gas-phase reaction Zn(OMe)2 + H2O → Zn(OH)(OMe) + MeOH | transition-state theory on ωB97M(2)//PBE0-D3(BJ) (remark: not checked against measurements; the saddle lies below the separated products; the reactants first form a complex; the barrier from the reactants' complex may be much higher) | lg(k′/s⁻¹) at 200 °C and 100 Pa coreactant partial pressure, pseudo-first-order: 4.5 | lg(k′/s⁻¹) at 300 °C and 100 Pa coreactant partial pressure, pseudo-first-order: 4.2 | lg(k′/s⁻¹) at 400 °C and 100 Pa coreactant partial pressure, pseudo-first-order: 4.0
the aqueous cleavage of the Si-Ge bond of Si(GeH3)(OH)2-GeH3 (a cluster model of SiGe) by HF2⁻ with NH4⁺, 3 further explicit waters, etchant at 1 mol/L, its parts already together, associative path | r2SCAN-D4/SMD//B3LYP-D4 (remark: this method missed its lab check; the change with temperature is unreliable; ωB97M-V's barriers for Ge and SiGe are far above those from measured etch rates) | log₁₀(k_TST/s⁻¹) per bond (80 °C, [preassociated etchant] = 1 M): 5.3
third transition state in the aqueous cleavage of the Si-O bond of SiH(OH)2-OSiH3 (a cluster model of hydrogen silsesquioxane) by H3PO4, 3 further explicit waters, etchant at 1 mol/L, associative path; at this point: Si-O breaks | ωB97M-V/SMD//B3LYP-D4 | Si-O Wiberg bond order (bond to the leaving group): 0.18 | IAO atomic charge at the Si centre: 1.65 e | partial charge on the leaving oxygen from intrinsic atomic orbital analysis: -0.88 e
unsupported (011) nanosheet comprising 8 cationic layers of m-ZrO2 (P21/c), at +3% biaxial strain, bare | one-shot HSE06 on r2SCAN+rVV10 orbitals and geometries (remark: not checked against measurements; the k-mesh can miss a band edge) | average ionization potential of the two surfaces: 7.02 eV | average electron affinity (EA) of the top and bottom surfaces: 1.76 eV | theoretical band gap (counting any surface states): 5.26 eV
adsorbed CO on the Al/Rh-terminated (110) surface of RhAl, 1.01 nm² cell | rev-vdW-DF2 (remark: not checked against measurements) | coverage-averaged adsorption energy at 1.0/nm², per adsorbate, negative when stable: -1.88 eV | coverage-averaged adsorption energy at 4.0/nm², per adsorbate, negative when stable: -1.86 eV | coverage-averaged adsorption energy at 5.9/nm², per adsorbate, negative when stable: -1.72 eV | coverage-averaged adsorption energy at 7.9/nm², per adsorbate, negative when stable: -1.56 eV | coverage-averaged adsorption energy at 9.9/nm², per adsorbate, negative when stable: -1.32 eV | coverage-averaged adsorption energy at 11.9/nm², per adsorbate, negative when stable: -1.16 eV
bixbyite Y2O3, hydrogen-fluorine pair (H_i–F_O), charge 0, atom: O with 4 Y at 2.19 to 2.35 Å, 4.6 Å from the defect | HSE06 ΔSCF on r2SCAN geometries (remark: such values missed their lab check) | O 1s XPS chemical shift relative to the defect-free host: 0.25 eV
clean TiN(100) vs. a-Al2O3 with 7.2 OH/nm², initial uptake of bis(ethylbenzene)molybdenum after the inhibitor 3-hexyne (100 Pa; a full layer wherever it stays), precursor at 10 Pa | transition-state theory on rev-vdW-DF2//r2SCAN+rVV10 (no better than guessing on published processes) (remark: this method missed its lab check on sticking probabilities; first steps on ideal surfaces, not a film's selectivity; one patch of a glass that a learned potential made; the slab has a lower form; this approach missed its lab check on selectivity; uptake on Al2O3 may be too low; uptake on TiN(100) may be too low) | base-10 logarithm of the TiN(100)-to-Al2O3 uptake rate ratio at 150 °C: 5.6
NiAs-type PtPb, (10-11) top surface, current along [-12-10], single crystal with fully diffuse surfaces | r2SCAN + a Boltzmann size-effect model (remark: not checked against measurements; its bulk resistivity comes from a calculation that missed its lab check) | electrical resistivity as a 5 nm thin film at 295 K: 22.4 μΩ·cm | electrical resistivity as a 10 nm thin film at 295 K: 18.0 μΩ·cm | electrical resistivity as a 20 nm thin film at 295 K: 15.8 μΩ·cm
a 3-atom Fe cluster on bare monoclinic HfO2(-111), unreacted with the surface | rev-vdW-DF2 (remark: the same calculation in r2SCAN+rVV10 missed its lab check) | energy of the heaped or upright form less the flat-lying form: 0.47 eV
the reaction CH3CH* → CH2CH* + H* on Mo(321) | RPBE//rev-vdW-DF2 | E_TS − E_IS, with the adsorbed reactant as initial state: 0.04 eV
the aqueous cleavage of the Si-N bond of Si(NH2)3-N(CH3)SiH3 (a cluster model of SiCN) by HF, 3 further explicit waters, etchant at 1 mol/L, associative path | ωB97M-V/SMD//B3LYP-D4 (remark: this method missed its lab check) | Gibbs free energy of the fourth transition state (Si-N bond cleavage) relative to the separated reactants at 25 °C: -10.4 kJ/mol | relative free energy of the product complex (PC) at 25 °C, with the sum of the isolated reactants set to zero: -83.8 kJ/mol
CuCl (bulk) (F-43m), etch reaction CuCl(s) + CNCH3(g) → CuCl(CNCH3)(g) | ωB97M-V//r2SCAN+rVV10 (remark: only r2SCAN+rVV10 has a lab check's verdict) | overall energy of reaction per atom etched: 0.22 eV
cleavage of hydrogen from surface-bound CH3N, with CH2N and H both staying adsorbed, on Al3Ti(110) terminated by aluminum | harmonic transition-state theory on optB88-vdW//rev-vdW-DF2 (remark: the same calculation in rev-vdW-DF2 missed its lab check on barriers) | log10 of the forward rate constant in s⁻¹ at 200 °C: 2.1 | log10 of the forward rate constant in s⁻¹ at 300 °C: 4.0 | log10 of the forward rate constant in s⁻¹ at 400 °C: 5.3 | lg(k_rev/s⁻¹) at 300 °C, site-normalised, unit coverages: 8.2
layer of adsorbed CH3O on silicon-terminated TaSi2 (10-12), 1.53 nm² cell | r2SCAN+rVV10//rev-vdW-DF2 (remark: not checked against measurements; the surface itself rearranges) | Ē_f per adsorbate (θ = 9.2 nm⁻², zero of energy: CH4(g), H2O(g), H2(g)): 0.24 eV
zinc-blende InAs (F-43m), Ta on In's site | r2SCAN+rVV10 with HSE06 band edges (remark: spin-orbit coupling matters here, and is left out; less sure for a partly filled d or f shell; this method missed its lab check) | (+2/+1) thermodynamic transition level above the valence band edge: 0.38 eV | (+2/+1) thermodynamic transition level below the conduction band edge: 0.05 eV
an O vacancy with added 2 H near the interface of amorphous Al2O3 on amorphous InGa3Zn2O8, 0.4 Å into the amorphous Al2O3 from interface 2 | HSE06 (remark: one site in one model; the passivant doesn't stay bonded at the defect) | net spin magnetic moment in charge state +4: 0.00 μB
clean NiSi(010) (Pnma setting, b the shortest axis), reaction [C6H5N]H* + HfCl4 → [C6H5N]HfCl3* + HCl at a full inhibitor layer of aniline (bound by aniline → C6H6N* + H*; 2.7 per nm²), 1.13 nm² cell, gas at 10 Pa | transition-state theory on optB88-vdW//r2SCAN+rVV10 (remark: not checked against measurements; from a constrained structure, not a true saddle; the slab has a lower form; with estimated vibrations) | activation energy for reaction out of the adsorbed state from the Arrhenius equation at 250 °C: 2.01 eV | lg(k/s⁻¹) for the reaction starting from the adsorbed state, 250 °C: -6.3 | log10 of the reaction probability at 250 °C: -13.4
an isolated pair of neutral Y and Hg atoms, lowest electronic state found, relative to the separate atoms | scalar-relativistic PBE0 (remark: not checked against measurements) | interaction energy at a separation of 0.35 Å: 10533.5 eV | interaction energy at a separation of 0.4 Å: 7259.4 eV | interaction energy at a separation of 0.45 Å: 5089.8 eV | interaction energy at a separation of 0.5 Å: 3620.1 eV | interaction energy at a separation of 0.6 Å: 1971.3 eV | interaction energy at a separation of 0.7 Å: 1154.6 eV
InGaZnO4 with an amorphous structure, Ga atom (bonded to 4 O; 3.55 Å from the defect) at an O vacancy holding one H (charge +1; as H on metal; the missing O was bonded to 1 Ga and 3 Zn; nearest metals Zn at 1.8 Å, Zn at 1.9 Å, Zn at 2.6 Å, Ga at 3.0 Å and In at 3.4 Å) | r²SCAN (remark: such values missed their lab check; a learned potential made the glass) | ⁷¹Ga quadrupolar coupling constant C_Q: 18.9 MHz | quadrupolar asymmetry: 0.82
Pd16S7 (I-43m), r2SCAN structure | HSE06 + Boltzmann transport with a constant mean free path (remark: the same calculation in r2SCAN missed its lab check) | ordinary R_H at 295 K (low-field limit, negative if electron-like): 2.65 ×10⁻¹⁰ m³/C
gas-phase dissociation Rh(thd)(CO)⁻ → Rh(CO)⁻ + thd, thd: 2,2,6,6-tetramethyl-3,5-heptanedionato | ωB97M-V//ωB97X-D3(BJ) (remark: not checked against measurements) | dissociation energy D_0: 4.08 eV
polar orthorhombic (Pca21) ZrO2 with Mg on 3.12% of the cation sites and compensating vacancies on 1.56% of the O sites, (001) film at +3% biaxial strain, one quasi-random Zr31MgO63 cell, lowest unconstrained path found for polarization reversal in 32 formula units | r2SCAN+rVV10 (remark: not checked against measurements; the path passes a structure below both polar states; its saddle is one of uniform reversal) | activation barrier for ferroelectric switching: 9.0 meV per formula unit
monolayer MoS2, one impact of a neutral 25 eV Ar atom, incident along the normal, aimed at a point 0.1 Å from the highest Mo atom, on a line that passes 1.77 Å from S at the top and 1.80 Å from S at the top, slab at 0 K, at the moment of the greatest force on the projectile | r²SCAN (remark: not checked against measurements; one trajectory, not a mean) | potential energy V (zero for the slab at rest with the projectile far away): 17.53 eV
sphalerite-structure AlN:(Zn,Ta) with 8.33 at.% Zn and 4.17 at.% Ta relative to all cations, stress-free, one quasi-random Al42Zn4Ta2N48 cell | HSE06 on r2SCAN+rVV10 geometries (remark: not checked against measurements) | VBM relative to wurtzite, aligned at the anions: 0.91 eV | ΔCBM vs. wurtzite, anion alignment: -0.72 eV